Calculated properties

Si(100)-(2×1), with one F on each dimer atom, etch step (*Si)2(*SiF)SiF + F2(g) → (*Si)(*SiF)SiF2 + *SiF (F2 breaking the Si-Si back bond), 1.18 nm² cell
functional: ωB97M-V//r2SCAN+rVV10
remark: not checked against measurements
ΔE_rxn (separated reactants → product): -7.31 eV

a-InGaZnO4 cooled at a rate of 3 × 10¹² K/s, O atom (bonded to 2 Ga and 1 Zn; 2.63 Å from the defect) at interstitial H (charge -1; as a hydroxyl; nearest metals Zn at 2.3 Å, Zn at 2.6 Å, Zn at 2.6 Å, In at 2.7 Å and Zn at 2.9 Å)
functional: LAK on r2SCAN geometries
remark: such values missed their lab check; a learned potential made the glass; metals trap two of the electrons, and in HSE06 such forms are almost never as stable as charge +1; includes a lasting rearrangement of the glass
¹⁷O QCC (C_Q): 4.69 MHz

amorphous SiO2 with 4.1 OH/nm², reaction O-SiHCl2* + H2O → O-SiHCl(OH)* + HCl (co-reactant's ligand exchange; following O-H* + SiHCl3 → O-SiHCl2* + HCl; the grafted Si is bonded to one O of the surface), 1.45 nm² cell
functional: HSE06-D3(BJ)//r2SCAN+rVV10
remark: r2SCAN+rVV10 missed its lab check on barriers; one patch of a glass that a learned potential made
forward reaction barrier from the adsorbed state: 0.60 eV
transition state energy with respect to the isolated reactants: 0.06 eV
reverse activation barrier measured from the adsorbed final state: 0.64 eV
Ea,overall incl. desorption (largest energy increase from any state to a later one): 0.60 eV

gas-phase reaction BiEt3 + NH3 → BiEt2(NH2) + C2H6
functional: transition-state theory on PBE0-D3(BJ)
remark: not checked against measurements; the barrier from the reactants' complex may be much higher
common logarithm of the pseudo-unimolecular rate constant in s⁻¹ at 200 °C with the co-reactant at 100 Pa: -16.4
common logarithm of the pseudo-unimolecular rate constant in s⁻¹ at 300 °C with the co-reactant at 100 Pa: -13.0
common logarithm of the pseudo-unimolecular rate constant in s⁻¹ at 400 °C with the co-reactant at 100 Pa: -10.6

gas-phase reaction TiCp2Me2 + NH3 → TiCp2Me(NH2) + CH4
functional: CCSD(T)//PBE0-D3(BJ)
remark: not checked against measurements; the barrier from the reactants' complex may be much higher
Δ‡H (one step, 298 K, from separated reactants): 125.2 kJ mol⁻¹

gaseous GaH2⁺, singlet, cation of: gallium dihydride
functional: ωB97X-D3(BJ)
harmonic normal-mode frequency no. 1 of 4 counted from the lowest: 687 1/cm
harmonic normal-mode frequency no. 2 of 4 counted from the lowest: 687 1/cm
harmonic normal-mode frequency no. 3 of 4 counted from the lowest: 2153 1/cm
harmonic normal-mode frequency no. 4 of 4 counted from the lowest: 2224 1/cm

electron-impact fragmentation of VOF gas into the cation VF⁺ and the atomic anion O⁻
functional: CCSD(T)//ωB97X-D3(BJ)
remark: not checked against measurements; some of this molecule's thresholds have a large triples correction
thermochemical threshold at 0 K: 12.65 eV

monoclinic HfZrO4 [Pc], vacancy-C pair (Va_O–C_O), polar orthorhombic phase, Hf and Zr in alternate (001) planes, charge +3, spin 1/2, on the O site with 1 Hf and 2 Zr at a mean 2.11 Å and the O site with 2 Hf and 1 Zr at a mean 2.11 Å, about C1 symmetry, nucleus: O with 2 Hf at 2.11 to 2.26 Å and 2 Zr at 2.15 to 2.29 Å, 2.64 Å from the atom with the most spin
functional: HSE06
¹⁷O isotropic hyperfine coupling constant: -12.3 MHz
b(¹⁷O) in A∥ = a + 2b: -3.32 MHz
oxygen-17 quadrupole coupling constant (QCC): -1.21 MHz
asymmetry of the EFG tensor: 0.32
net spin within the atom's Voronoi cell: 0.022 electrons
s-projected spin magnetization within the atom's PAW sphere: 0.001 electrons

polar orthorhombic (Pca21) HfO2 with Y on 6.25% of the cation sites and compensating vacancies on 1.56% of the O sites, with the dopants filling adjacent cation planes in turn, normal to the polar phase's b axis, stress-free, Hf30Y2O63 cell, lowest unconstrained path found for polarization reversal in 32 formula units
functional: r2SCAN
remark: not checked against measurements
ferroelectric switching energy barrier: 54.1 meV per formula unit

S-decorated O vacancy near the interface of amorphous HfO2 on amorphous In2O3, 1.0 Å into the amorphous HfO2 from interface 1
functional: TASK
remark: one site in one model; shallow levels aren't counted
q(EF = E_VBM), a-In2O3: 4 e
q(EF = E_CBM), a-In2O3: 0.00 e

amorphous Ga-Zn oxide (Ga:Zn = 2:1), O atom (bonded to 2 Ga and 1 Zn at 1.80 to 1.98 Å), defect-free, quenched sample 1
functional: HSE06 on r2SCAN geometries
remark: such values missed their lab check; a learned potential made the glass; the sign means little, as η is near 1
¹⁷O QCC (C_Q): 4.99 MHz

amorphous oxide with a metal composition of In:Ga:Zn = 1:1:2, O atom (bonded to 4 Zn at 1.92 to 2.09 Å), defect-free, quenched sample 2
functional: HSE06 on r2SCAN geometries
remark: such values missed their lab check; a learned potential made the glass
¹⁷O QCC (C_Q): 2.48 MHz

O-transfer step from adsorbed HCO to the Mo(111) surface, HCO* → CH* + O*
functional: rev-vdW-DF2
stretched C-O bond length in the TS geometry (bond breaking): 1.81 Å
transition-state imaginary-mode wavenumber with immobile slab atoms, sign dropped: 481 1/cm
Bader charge on the adsorbate in the transition state (net): -1.47 e
ZPE correction to Ea,fwd: -0.03 eV

monoclinic HfO2(001) on amorphous SiO2, O atom (bonded to 1 Si at 1.71 Å and 2 Hf at 2.08 to 2.12 Å; 2.0 Å from the defect's centre; 0.1 Å into the monoclinic HfO2 from the interface) at an O vacancy (charge -1; spin moment 1 μB; 0.2 Å into the monoclinic HfO2 from the interface) in a stack
functional: PBEsol ΔSCF on HSE06 geometries
remark: atoms' shifts narrowly missed their lab check; one small model of the interface
initial-state part of the defect-induced O 1s BE shift (same atom, with vs. without the defect): -0.31 eV
ΔEB^final(O 1s), screening term only, vs. the same atom without the defect: -0.40 eV

the reaction Al(CH3CH(CH2)CH3)(acac)* → Al(acac)* + CH3CH(CH2)CH3* on Al-terminated θ-CuAl2(001), acac: acetylacetonate
functional: optB88-vdW//rev-vdW-DF2
remark: this method puts whole depositions too far uphill; the surface itself rearranges
ΔE_rxn (species adsorbed separately): 0.73 eV

gaseous NbS⁻, triplet, anion of: niobium monosulfide
functional: r2SCAN-D4//ωB97X-D3(BJ)
remark: a ground state's spin is unsure
electronic energy of the quintet relative to the triplet: -0.02 eV

non-crystalline Al2O3 layer over a non-crystalline InGaZnO4 underlayer, O vacancy with added N (charge +3; spin moment 2 μB; 2.2 Å into the amorphous Al2O3 from the interface; nearest its centre are N at 0.0 Å, O at 1.2 Å and Al at 2.0 Å) in a stack
functional: PBEsol on HSE06 geometries
remark: atoms' shifts narrowly missed their lab check; one small model of the interface; includes a wider rearrangement of the stack; atoms move off their sites
initial-state O 1s core-level shift (CLS) in binding energy due to the defect for a single atom at 2.8 Å from its centre (highest in value of 4 inequivalent sites there): 0.87 eV
defect-induced initial-state Al 2p CLS of a single atom at 2.8 Å from the centre of the defect: 1.01 eV
defect-induced initial-state O 1s CLS of a single atom at 2.9 Å from the centre of the defect: 1.07 eV
defect-induced initial-state O 1s CLS of a single atom at 3.2 Å from the centre of the defect: 0.83 eV
initial-state contribution to the defect-induced Al 2p binding-energy shift ΔEB of an individual atom 3.2 Å from the defect center (algebraically lower of 2 distinct shifts at that distance): 0.34 eV
defect-induced Al 2p core-level binding energy shift (initial-state approximation, single atom at 3.2 Å from the defect centre, higher-valued of 2 groups there): 0.66 eV

H-transfer step from adsorbed CH2CHCO to the Rh(111) surface, CH2CHCO* → CHCHCO* + H*
functional: rev-vdW-DF2
stretched C-H bond length in the TS geometry (bond breaking): 1.57 Å
transition-state imaginary-mode wavenumber with immobile slab atoms, sign dropped: 791 1/cm
Bader charge on the adsorbate in the transition state (net): -0.54 e
ZPE correction to Ea,fwd: -0.14 eV

anatase TiO2 [I41/amd], Na migration by the interstitial mechanism, path: the lowest for long-range travel, charge +1
functional: PBEsol
remark: not checked against measurements
migration energy ΔEm: 0.53 eV
migration volume ΔVm = ∂Em/∂P: 3.3 Å^3
dE_m/dε for in-plane biaxial strain, (001) plane (ε > 0 in tension): 48 meV/%
(∂Em/∂ε)_min over orientations, uniaxial stress along [100], tension positive: -74 meV/%
maximum strain derivative of the migration barrier over orientations, uniaxial stress along [100] (tensile strain positive): 114 meV/%

amorphous In-Zn mixed oxide with a molar In-to-Zn ratio of 1:5, In atom (with a share of the trapped electrons; neighbours O at 2.19, 2.22, 2.26 and 2.26 Å; nearest metal Zn at 2.78 Å; 1.53 Å from the defect) at an O vacancy (charge 0; the missing O was bonded to 3 In and 2 Zn; nearest metals In at 1.5 Å, Zn at 2.2 Å, Zn at 2.3 Å, In at 2.6 Å and In at 2.6 Å)
functional: r2SCAN
remark: not checked against measurements; a learned potential made the glass; with the core hole its sign may differ
initial-state In 1s core-level shift (CLS) from the mean In binding energy in the defect-free film: 0.22 eV
defect-induced initial-state shift in the In 1s binding energy of the same atom: 0.63 eV

wurtzite GaN, O replacing N, charge +1, C3v symmetry, local vibrational mode: the highest of 2, 2-fold degenerate, in a phonon gap
functional: r2SCAN
remark: its lab check passed, but had no case like this
mode frequency (harmonic): 434 1/cm
harmonic wavenumber after ¹⁶O → ¹⁸O isotopic substitution of the defect's oxygen: 412 1/cm

atomic F adsorbed on Al-terminated RuAl(100) precovered with 16.7 F per nm², 1.07 nm² cell
functional: rev-vdW-DF2
remark: the surface itself rearranges; the search may have missed a lower arrangement of the layer
shortest adsorbate-to-substrate F–Al bond distance: 1.86 Å

reaction Ni(iPr-amd)2* → Ni(CH3CH(CH3)NC(CH2)NCH(CH3)CH3)(iPr-amd)* + H* on Ni/Si-terminated NiSi(111) precovered with 2.6 Si per nm², 1.54 nm² cell, iPr-amd: N,N'-diisopropylacetamidinate
functional: rev-vdW-DF2
remark: this method missed its lab check on clean surfaces' barriers; the surface itself rearranges; the layer rearranges into a higher form than its reference, and a lower one may exist
Ea from the adsorbed reactant: 2.52 eV

reaction SiHCl3(g) + Si2H6(g) → SiH3SiHCl2(g) + SiH3Cl(g)
functional: CCSD(T)//ωB97X-D3(BJ)
remark: not checked against measurements
ΔH of reaction at 298 K: 8.3 kJ mol⁻¹

cubic TiN [Fm-3m], neutral vacant Ti site, removed Ti referred to the pure element
functional: RPBE on rescaled r2SCAN geometries
remark: not checked against measurements
formation energy E_f: 2.80 eV

hydroxylated (0001) surface of α-Al2O3 with a bridging OH density of 15.3 nm⁻², C atom (bonded to 3 H and Al; one of 2 alike) of intact adsorbed AlHMe2, coverage 0.73 per nm²
functional: HSE06 ΔSCF on r2SCAN+rVV10 geometries
remark: not checked against measurements
core-level C 1s binding-energy shift (relative to C bonded to 3 H and Al in gaseous AlHMe2): -2.06 eV

IrCl(ads) on Si-precovered Ir(111) with an Si areal density of 16.5 × 10^14 cm⁻², 1.03 nm² cell
functional: rev-vdW-DF2
remark: the surface itself rearranges; the layer rearranges into a lower form than its reference; an adsorbed state may be short-lived; the layer is metastable
q_Bader(ads): -1.69 e
change in surface work function after adsorption: 0.49 eV
highest harmonic vibrational frequency of the adsorbate: 358 1/cm

antipolar orthorhombic (Pbca) ZrO2 with Y on 6.25% of the cation sites and Nb on 6.25% of the cation sites, stress-free, one quasi-random Zr28Y2Nb2O64 cell
functional: r2SCAN
remark: not checked against measurements
relative energy with respect to the ferroelectric Pca2_1 phase: -8.6 meV per formula unit

bare (0001) face of cobalt, reaction MoO2Cl2 → MoOCl2* + O* at a full inhibitor layer of (dimethylamino)trimethylsilane (bound by SiMe3(NMe2) → SiC5H14N* + ½ H2; 2.0 per nm²), less one molecule per cell,, 1.47 nm² cell, gas at 10 Pa
functional: transition-state theory on rev-vdW-DF2//r2SCAN+rVV10
remark: not checked against measurements; with estimated vibrations
log10 of the rate constant from the adsorbed state in s⁻¹ at 400 °C: 8.8

polar o-ZrO2 with 12.5% of the cations replaced by Al, placed by filling adjacent cation planes normal to its b axis in turn, and 3.12% of the O sites vacant for compensation, stress-free, Zr28Al4O62 cell
functional: r2SCAN
remark: not checked against measurements; the polar phase is strongly distorted
lattice constant a: 5.242 Å
cell parameter b: 5.030 Å
c: 5.078 Å

clean monoclinic ZrO2(-111) slab, C atom (bonded to 3 H and N; one of 5 alike) of intact adsorbed HfCp(NMe2)3, coverage 0.75 per nm²
functional: r2SCAN on r2SCAN+rVV10 geometries
Bader charge on C in the ground state: 0.32 e
final-state Bader charge of C, including the core-hole charge: -0.78 e
adsorbate's uptake of Bader electrons in response to core ionisation (overstates the charge transfer): 0.16
spread of the C 1s initial-state shifts across like atoms (highest minus lowest): 0.54 eV

Si-doped GaN (P63mc, 2.78% of N sites substituted, 1.2×10²¹ cm⁻³), periodic array of neutral dopants, at the undoped r2SCAN lattice, site symmetry 3m
functional: r2SCAN
remark: not checked against measurements
avg. NN bond length at the Si atom: 2.217 Å
min. NN distance of Si: 2.204 Å
d_max(Si–NN): 2.221 Å
magnitude of the Si off-centring from the lattice site: 0.07 Å
magnetic moment per impurity atom: 0.87 μ_B
average distance from the original host atom to its nearest neighbors before substitution: 1.948 Å